Simulation summary

Calculations on the (110) facet of Zr3Se (space group I-4, No. 82) (slab thickness = 7.8 Å) with PBEsol yield a surface energy σ of 1.58 J m⁻².
With r2SCAN+D4+SOC, we obtain for the (010) surface of CdHg2Zn2Se5 (space group Imm2) (6.3 Å film) (remark: doubtful: it includes the strain energy of another functional's geometry) a surface energy σ of 0.42 J m⁻².
Calculations on the (101) facet of Ba2Zn (space group I4/mcm, No. 140) (slab thickness = 11.0 Å) with PBEsol yield a surface energy σ of 0.42 J m⁻².
With r2SCAN, we obtain for the (100) facet of AgCu2PSe4 (space group I-42m, No. 121) (slab thickness = 5.7 Å) a surface energy σ of 0.41 J m⁻².
Calculations on the (11-20) facet of SrMgAg2Ga2 (space group P-3m1, No. 164) (slab thickness = 9.0 Å) with PET-OMat-S (machine-learned potential) yield a surface energy σ of 0.72 J m⁻².
Calculations on the (11-20) facet of ordered YTe0.5S0.5 (space group R3m, No. 160) (slab thickness = 9.9 Å) with PBEsol yield a surface energy σ of 1.12 J m⁻².
With PBEsol, we obtain for the (010) facet of La3Co2Ni4 (space group C2/m, No. 12) (slab thickness = 5.9 Å) (remark: doubtful: the cell isn't fully relaxed) a surface energy σ of 1.60 J m⁻².
Calculations on the (010) facet of TlCdBr3 (space group Pnma, No. 62) (slab thickness = 4.1 Å) with PBEsol yield a surface energy σ of 0.10 J m⁻².